Calculated properties

Crystal	Space group	Case	Functional	Remark	Result
gas-phase reaction AlEt2Cl + HF → AlEt2F + HCl	-	-	PBE0-D3(BJ)	-	imaginary frequency of the transition state (absolute value) 438 1/cm; breaking F-H bond length in the transition state 1.274 Å; breaking Al-Cl bond length in the transition state 2.439 Å; transition-state Cl-H bond length (bond being formed) 1.461 Å; transition-state Al-F bond length (bond being formed) 1.804 Å
clean Mo(110)	-	reaction MoCl5 → MoCl4* + Cl* at a full inhibitor layer of isopropanol (bound by iPrOH → C3H7O* + ½ H2; 3.9 per nm²), less one molecule per cell,, in-plane cell area 1.54 nm²	r2SCAN+rVV10	an unconfirmed saddle; the inhibitors move aside, over an unknown barrier	qB(reacting Cl, TS) from Bader charge analysis -0.66 e
substitutional N on the O site in amorphous In-Zn-O (In:Zn = 1:2)	-	on a threefold-coordinated O site with Zn neighbors at 1.86, 1.90 and 1.90 Å in the pristine host	HSE06 (relaxed in HSE06)	a learned potential made the glass; not checked against measurements, and a related check on crystals missed; one site in one model	reaction energy for filling the oxygen vacancy with ½N2 (charge state 0 → -1, Fermi level at the CBM, negative if favorable) 1.32 eV; reaction energy for filling the oxygen vacancy with ½N2 (charge state +2 → -1, Fermi level at the CBM, negative if favorable) 0.87 eV
Al8Mo3	C2/m	interstitial C, cell with β = 101°	RPBE	not checked against measurements	formation energy relative to the most stable C site in the extreme Al-rich limit, where a native defect has zero formation energy 0.00 eV; formation energy relative to the most stable C site in the extreme Mo-rich limit, where a native defect has zero formation energy 0.00 eV; defect formation energy relative to the lowest-energy C site, with chemical potentials halfway between their extremes 0.00 eV
gaseous tetrakis(tert-butoxo)titanium (Ti(OtBu)4)	-	C atom (bonded to 3 H and C; one of 12 alike), isolated-molecule calculation	HSE06 ΔSCF on r2SCAN+rVV10 geometries	-	C 1s XPS binding energy on the vacuum scale with single-line experimental calibration 290.07 eV; EB(C 1s) − EB(C 1s of C bonded to 4 H in gas-phase CH4) -0.77 eV
one Ne atom on free-standing pristine monolayer 1T-HfS2	-	at the transition state for passing through	r2SCAN+rVV10	bonds of the sheet break open	distance from the midplane of the sheet 0.11 Å; Bader charge on Ne -0.09 e; nearest-neighbor distance from guest Ne to sheet Hf 2.35 Å; in-plane dilation Δr of the opening, as the mean displacement of the closest atoms away from the guest 0.35 Å; largest shift in position of a sheet atom 1.04 Å; total m_spin 0.00 Bohr magnetons
the transition state of the gas-phase reaction Si(OCH3)3(CH2CH2CH3) + SiF(OH)(OSiH3)2 → Si(OCH3)2(CH2CH2CH3)(OSiF(OSiH3)2) + CH3OH	-	singlet path; second reactant: a molecular model of a silanol beside a fluoride; surface modeled: silica	ωB97X-D3(BJ)	-	r_H–O (forming bond) 1.13 Å; Mayer bond order of the incipient H···O bond 0.55
Al2O3 (amorphous, 7.2 surface OH per nm²)	-	I atom (no bond to the surface; accepting 3 H bonds from O) of reacted HI (split into I (with no bond to the surface) and H (on O)), at a coverage of 0.90/nm²	HSE06 ΔSCF on r2SCAN+rVV10 geometries	not checked against measurements; one small patch, and a learned potential made the glass; the surface is metastable, as it has a lower form; other products may be lower	EB(I 3d5/2) − EB(I 3d5/2, I bonded to H in HI gas) -3.59 eV
Ni3/Ti(0001)	-	most stable cluster geometry obtained, surface reaction not included	RPBE	the same calculation in r2SCAN+rVV10 missed its lab check; the slab's magnetism may be an artefact	binding energy per atom relative to isolated adatoms (positive = bound) 0.12 eV; energy required to detach a single atom from the cluster onto the bare surface as an isolated adatom 0.22 eV; E_f/atom, referenced to the bulk metal -0.37 eV; per-atom atomization energy of the supported cluster, to free atoms and the bare surface 4.50 eV
LuAu4	I4/m, no. 87	relaxed using the r2SCAN functional	DFT (PBEsol)	-	vF (Fermi-surface average) 8.68 ×10⁵ m/s
amorphous Ta2O5 with 4.7 OH per nm²	-	reaction O-H* + MoCl5 → O-MoCl4* + HCl at a full inhibitor layer of butylphosphonic acid (bound by BuPO3H2 + OH* → PC4H10O3* + H2O; 4.7 per nm²), less one molecule per cell,, 1.27 nm² cell, gas at 10 Pa	transition-state theory on HSE06-D3(BJ)//r2SCAN+rVV10	not checked against measurements; from a constrained structure, not a true saddle; one patch of a glass that a learned potential made; the reference layer relaxed to a lower form; the slab has a lower form; with estimated vibrations	log10 k_fwd (k_fwd in s⁻¹, adsorbed reactant) at 400 °C -5.9
clean Rh(111)	-	C atom (bonded to H and 2 C) of intact adsorbed MgCp2, at a coverage of 1.01/nm²	RPBE ΔSCF on r2SCAN+rVV10 geometries	not checked against measurements; partly dissociated, with a bond stretched by over 18%; at best metastable, as a reacted form is lower	core-level C 1s binding-energy shift (relative to C bonded to H, 2 C and Mg in gaseous MgCp2, after adding the adsorbate-free surface's work function) -0.99 eV